Formula; Symmetry; Case; Method; Result
IrNi5Zn4(110) slab; P4/mmm, No. 123; 7.4 Å film; r2SCAN; surface energy 2.06 J/m²
Tl3CoCl5; I4/mcm; Cd substituting for Tl (8-fold site), 1 in 12; r2SCAN; "lattice constant a 8.350 Å; lattice constant c 14.56 Å; mean distance from the doped site to its 8 nearest neighbours 3.257 Å; change in volume per atom -0.278 %"
MoRh7; Fm-3m, No. 225; neutral antisite Rh on the Mo sublattice, 32-atom cell, Mo-rich; PBEsol; defect formation energy 0.83 eV
Y4Ru3Rh; P4/mmm, No. 123; -; LDA; density of states within about 0.4 eV of the Fermi level 0.783 states/eV per atom